two-layer TiNbS4 slab | r²SCAN+rVV10 | normal stiffness: 75.4 GPa/nm | interlayer shear stiffness: 24.6 GPa/nm | vertical distance between the layers' facing surface atoms: 2.88 Å
two-layer PdTeI2 slab | r²SCAN+rVV10 (remark: this method failed a lab check: normal stiffness) | normal stiffness: 36.2 GPa/nm